Relaxed structures from a DFT study of perovskite BaZrO3 with 2 Y for Ba and 1 Ba vacancy in 8 formula units; lowest arrangement found, stress-free

They can include metastable forms, forms that only their symmetry keeps from distorting, and reference structures, such as a clean host or a free molecule. Many lattices were held, and may come from another functional. Learned potentials proposed many of the starting structures, and made any amorphous part.

A crystal, started in the perovskite structure (Ba5Y2Zr8O24), loosely relaxed in PBEsol with the lattice free:
{"group": "Pmm2", "cell": {"a": 8.2, "b": 8.296, "c": 8.177}, "sites": [["Ba", "1a", 0, 0, 0.0056], ["Ba", "1a", 0, 0, 0.495], ["Ba", "1b", 0, 0.5, 0.4934], ["Ba", "1b", 0, 0.5, 0.9886], ["Ba", "1c", 0.5, 0, 0.5047], ["O", "2e", 0.2429, 0, 0.2356], ["O", "2e", 0.2691, 0, 0.7698], ["O", "2f", 0.2229, 0.5, 0.7348], ["O", "2f", 0.2762, 0.5, 0.3065], ["O", "2g", 0, 0.2336, 0.7897], ["O", "2g", 0, 0.2668, 0.2235], ["O", "2h", 0.5, 0.2588, 0.3179], ["O", "2h", 0.5, 0.3166, 0.7098], ["O", "4i", 0.224, 0.2303, 0.5042], ["O", "4i", 0.2992, 0.3087, 0.0028], ["Y", "1d", 0.5, 0.5, 0.4723], ["Y", "1d", 0.5, 0.5, 0.9307], ["Zr", "4i", 0.2519, 0.2487, 0.75], ["Zr", "4i", 0.2595, 0.2516, 0.2448]]}

A crystal, started in the perovskite structure (Ba5Y2Zr8O24), loosely relaxed in PBEsol with the lattice free:
{"group": "Pm", "cell": {"a": 8.221, "b": 8.222, "c": 8.281, "beta": 90.12}, "sites": [["Ba", "1a", 0.0054, 0, 0.9943], ["Ba", "1a", 0.4741, 0, 0.503], ["Ba", "1a", 0.4987, 0, 0.0031], ["Ba", "1b", 0.0028, 0.5, 0.5062], ["Ba", "1b", 0.5016, 0.5, 0.5102], ["O", "1a", 0.2411, 0, 0.2197], ["O", "1a", 0.2485, 0, 0.779], ["O", "1a", 0.7605, 0, 0.7934], ["O", "1a", 0.7675, 0, 0.2061], ["O", "1b", 0.2619, 0.5, 0.7242], ["O", "1b", 0.3028, 0.5, 0.2571], ["O", "1b", 0.7185, 0.5, 0.2562], ["O", "1b", 0.7649, 0.5, 0.7347], ["O", "2c", 0.0004, 0.3021, 0.1964], ["O", "2c", 0.002, 0.2822, 0.8152], ["O", "2c", 0.2351, 0.249, 0.4979], ["O", "2c", 0.3124, 0.2859, 0.0016], ["O", "2c", 0.5042, 0.2381, 0.7226], ["O", "2c", 0.5045, 0.2325, 0.2668], ["O", "2c", 0.7125, 0.3092, 0.9998], ["O", "2c", 0.776, 0.2477, 0.5001], ["Y", "1b", 0.4967, 0.5, 0.06], ["Y", "1b", 0.9254, 0.5, 0.9941], ["Zr", "2c", 0.2439, 0.2516, 0.2513], ["Zr", "2c", 0.2494, 0.2555, 0.7588], ["Zr", "2c", 0.7499, 0.247, 0.7477], ["Zr", "2c", 0.7529, 0.2449, 0.2572]]}

A crystal, started in the perovskite structure (Ba5Y2Zr8O24), loosely relaxed in PBEsol with the lattice free:
{"group": "Pmm2", "cell": {"a": 8.184, "b": 8.214, "c": 8.267}, "sites": [["Ba", "1a", 0, 0, 0.0003], ["Ba", "1a", 0, 0, 0.4875], ["Ba", "1b", 0, 0.5, 0.493], ["Ba", "1d", 0.5, 0.5, 0.0095], ["Ba", "1d", 0.5, 0.5, 0.5176], ["O", "2e", 0.2567, 0, 0.2002], ["O", "2e", 0.2961, 0, 0.8279], ["O", "2f", 0.2001, 0.5, 0.7399], ["O", "2f", 0.2867, 0.5, 0.276], ["O", "2g", 0, 0.2036, 0.7367], ["O", "2g", 0, 0.2471, 0.2715], ["O", "2h", 0.5, 0.226, 0.1805], ["O", "2h", 0.5, 0.2899, 0.7737], ["O", "4i", 0.1995, 0.3006, 0.0007], ["O", "4i", 0.2582, 0.2386, 0.5022], ["Y", "1b", 0, 0.5, 0.9443], ["Y", "1c", 0.5, 0, 0.0351], ["Zr", "4i", 0.2515, 0.2512, 0.2485], ["Zr", "4i", 0.2534, 0.2415, 0.7527]]}

A crystal, started in the perovskite structure (Ba5Y2Zr8O24), loosely relaxed in PBEsol with the lattice free:
{"group": "P4mm", "cell": {"a": 8.211, "c": 8.3}, "sites": [["Ba", "1b", 0.5, 0.5, 0.0025], ["Ba", "2c", 0, 0.5, 0.0134], ["Ba", "2c", 0, 0.5, 0.5111], ["O", "4d", 0.2059, 0.2059, 0.0111], ["O", "4d", 0.3, 0.3, 0.5095], ["O", "4e", 0, 0.2409, 0.7465], ["O", "4e", 0, 0.2771, 0.2934], ["O", "4f", 0.2403, 0.5, 0.8001], ["O", "4f", 0.2667, 0.5, 0.2374], ["Y", "1a", 0, 0, 0.909], ["Y", "1b", 0.5, 0.5, 0.4204], ["Zr", "4d", 0.2408, 0.2408, 0.2547], ["Zr", "4d", 0.2538, 0.2538, 0.7475]]}

A crystal, started in the perovskite structure (Ba5Y2Zr8O24), relaxed in PBEsol with the lattice free:
{"group": "Pmm2", "cell": {"a": 8.222, "b": 8.258, "c": 8.217}, "sites": [["Ba", "1a", 0, 0, 0.0121], ["Ba", "1a", 0, 0, 0.4988], ["Ba", "1b", 0, 0.5, 0.481], ["Ba", "1d", 0.5, 0.5, 0.4983], ["Ba", "1d", 0.5, 0.5, 0.985], ["O", "2e", 0.2596, 0, 0.3046], ["O", "2e", 0.314, 0, 0.7055], ["O", "2f", 0.2377, 0.5, 0.7729], ["O", "2f", 0.2795, 0.5, 0.2335], ["O", "2g", 0, 0.2, 0.7672], ["O", "2g", 0, 0.2396, 0.2403], ["O", "2h", 0.5, 0.2257, 0.3081], ["O", "2h", 0.5, 0.2706, 0.7467], ["O", "4i", 0.2291, 0.2746, 0.503], ["O", "4i", 0.2949, 0.1914, 0.0013], ["Y", "1c", 0.5, 0, 0.4667], ["Y", "1c", 0.5, 0, 0.9179], ["Zr", "4i", 0.2456, 0.2537, 0.7479], ["Zr", "4i", 0.2535, 0.2481, 0.2449]]}

A crystal, started in the perovskite structure (Ba5Y2Zr8O24), relaxed in r2SCAN+rVV10 with the lattice free:
{"group": "Pmm2", "cell": {"a": 8.251, "b": 8.289, "c": 8.237}, "sites": [["Ba", "1a", 0, 0, 0.012], ["Ba", "1a", 0, 0, 0.4993], ["Ba", "1b", 0, 0.5, 0.4837], ["Ba", "1d", 0.5, 0.5, 0.4987], ["Ba", "1d", 0.5, 0.5, 0.9869], ["O", "2e", 0.2593, 0, 0.3027], ["O", "2e", 0.3125, 0, 0.7073], ["O", "2f", 0.2374, 0.5, 0.7721], ["O", "2f", 0.2782, 0.5, 0.2337], ["O", "2g", 0, 0.2023, 0.7665], ["O", "2g", 0, 0.2401, 0.2398], ["O", "2h", 0.5, 0.2255, 0.3057], ["O", "2h", 0.5, 0.2701, 0.7451], ["O", "4i", 0.2302, 0.2732, 0.5029], ["O", "4i", 0.2953, 0.1925, 0.0013], ["Y", "1c", 0.5, 0, 0.4676], ["Y", "1c", 0.5, 0, 0.921], ["Zr", "4i", 0.2459, 0.2538, 0.7483], ["Zr", "4i", 0.253, 0.2483, 0.2451]]}

A crystal, started in the perovskite structure (Ba5Y2Zr8O24), relaxed in LDA with the lattice free:
{"group": "Pmm2", "cell": {"a": 8.162, "b": 8.195, "c": 8.154}, "sites": [["Ba", "1a", 0, 0, 0.0137], ["Ba", "1a", 0, 0, 0.4987], ["Ba", "1b", 0, 0.5, 0.4804], ["Ba", "1d", 0.5, 0.5, 0.4987], ["Ba", "1d", 0.5, 0.5, 0.9846], ["O", "2e", 0.2593, 0, 0.305], ["O", "2e", 0.3147, 0, 0.7039], ["O", "2f", 0.2381, 0.5, 0.7726], ["O", "2f", 0.2811, 0.5, 0.2334], ["O", "2g", 0, 0.1979, 0.7676], ["O", "2g", 0, 0.24, 0.2408], ["O", "2h", 0.5, 0.2255, 0.3093], ["O", "2h", 0.5, 0.2702, 0.7468], ["O", "4i", 0.2288, 0.2747, 0.5026], ["O", "4i", 0.2954, 0.1902, 0.0008], ["Y", "1c", 0.5, 0, 0.4685], ["Y", "1c", 0.5, 0, 0.918], ["Zr", "4i", 0.2453, 0.2531, 0.748], ["Zr", "4i", 0.2538, 0.248, 0.2448]]}
